Computed values

r2SCAN meta-GGA gives Mg₄Pd₇Sb₄ (space group No. 215) a magnetization M of 0.00 μB per atom.

r2SCAN meta-GGA gives NaFeAlH₆ (space group No. 216) a magnetization M of 0.00 μB per atom.